Simulation summary

pristine AlN (101̄0) facet, surface N atom (bonded to 3 Al, and to C of the adsorbate; 0.1 Å above the adsorbate-free surface's top heavy atom) beside intact adsorbed CF2, coverage 1.08 per nm² | r2SCAN+rVV10 (remark: at best metastable, as a reacted form is lower) | shortest bond length N-Al: 1.87 Å | longest bond length N-Al: 1.96 Å | bond length N-C (to the adsorbate): 1.50 Å